First-principles data

Compound  Symmetry  System  Functional  Remark  Result
Cu8Si  I4/mmm, no. 139  -  r2SCAN  -  atomic volume 12 Å3/atom
GaNdSrO4  Cmcm, no. 63  -  HSE06  4f levels left out  calculated band gap 4.8 eV
LuPt5Si  P4/mmm  (111) surface  r2SCAN  -  E_surf 2.0 J m-2
Na3SbS4 (sodium tetrathioantimonate)  C2, no. 5  -  LDA  -  ρ 2.75 g/cc; formation energy ΔEcp relative to the most competing phases 57 meV/atom
Zn2Ga2O5  R3m  -  r2SCAN  -  hydrogenic donor binding energy 24.8 meV; effective donor Bohr radius aD 23.2 angstrom; ε_static (point-charge screening) 12.4
BePt2  P-3m1, no. 164  -  r²SCAN+rVV10  -  modulus of rigidity 81 GPa; tensile modulus 218 GPa
IrTi8Al15O40  P1, no. 1  gap: HSE06, wavelength: 589, thickness: 500  r²SCAN with independent particles and HSE06's gap  -  polarization-dependent absorption edge shift 0.16 eV; linear absorption coefficient at a wavelength of 589 nm 0.00 per μm; photovoltaic efficiency limit for an absorber thickness of 500 nm 4.4 %; independent-particle electronic dielectric constant 3.89; Abbe number (νd) 18.3
Sn16Au4Pd11Os  C2/m, no. 12  -  r2SCAN  -  ΔEf -0.3 eV/atom
Mg2PtGa  P63/mmc  (0001) surface  RPBE  -  RPBE-calculated adsorption energy E_ads for OH -1.07 eV; RPBE-calculated adsorption energy E_ads for H2O -0.60 eV; E_ads(OH) − E_ads(H2O) (RPBE) -0.47 eV
SnSrTe2  P-3m1, no. 164  -  r²SCANh  -  net magnetic moment μ 0.0 μ_B/atom
K3Si2C12  P-3m1, no. 164  -  r2SCAN  -  atomic volume 15 Å3/atom
W16Ta16O87Te  R3m, no. 160  -  r2SCAN  -  ΔEf -2.6 eV/atom